Simulation summary

crystal & space group & case & theory & result \\
\hline
NaCaTa$_{2}$O$_{6}$ & Pmn2$_{1}$, no. 31 & - & DFT (r2SCAN) & smallest principal plasma frequency ħω_p 3.53 eV; intermediate principal plasma energy normalized to the largest 0.99; total solar absorptance of a smooth, flat surface 54 %; visible light transmittance of a film 10 nm thick 97 %; plasmonic quality factor −ε$_{1}$/ε$_{2}$ at 633 nm 0.00; reflectance (633 nm) 3 % \\
Zr$_{9}$S$_{2}$ & P2$_{1}$/c, no. 14 & wavelength: 633, thickness: 10 & DFT (PBEsol) & smallest principal plasma frequency ħω_p 1.64 eV; intermediate principal plasma energy normalized to the largest 0.88; reflectance (633 nm) 60 %; plasmonic quality factor −ε$_{1}$/ε$_{2}$ at 633 nm 0.11; CIE L* 81; color coordinate a* 0.00 \\
ZrTaC$_{2}$ & R$\bar{3}$m, no. 166 & wavelength: 633, thickness: 10 & DFT (PBEsol) & smallest principal plasma frequency ħω_p 5.91 eV; intermediate principal plasma energy normalized to the largest 0.93; reflectance (633 nm) 26 %; plasmonic quality factor −ε$_{1}$/ε$_{2}$ at 633 nm 0.00; CIE L* 61; color coordinate a* 1 \\
Ba$_{2}$CuTe$_{4}$ & P$\bar{4}$m2, no. 115 & wavelength: 633, thickness: 10 & DFT (r2SCAN) & smallest principal plasma frequency ħω_p 0.88 eV; intermediate principal plasma energy normalized to the largest 1; transparency bandwidth above the lowest plasmon energy 0.00 eV; reflectance (633 nm) 46 %; plasmonic quality factor −ε$_{1}$/ε$_{2}$ at 633 nm 0.00; CIE L* 55 \\